First-principles data

HSE06 gives interstitial S (S_{i}) diffusion in YOF (R-3m) (rhombohedral, +2 charge state) (remark: In r2SCAN a form with the displaced host atom further from the guest, or the host further rearranged, lies up to 0.6 eV below the lowest compact form; In r2SCAN the search met a form with two or more host atoms on other elements' sites, 2.3 eV under the path's top) a barrier to migration along the (0 0 1) plane of 1.55 eV.
r2SCAN on a learned potential's paths predicts that Al diffusion via vacancies in HfAl4C4 (P-3m1) (path: the easiest) has an E_m of 1.33 eV.